With r2SCAN meta-GGA, we obtain for C2 Hf1 N1 Ti2 (space group No. 107) (at the lattice parameters of Ti2VC2N) a computed band gap of 0.0 eV.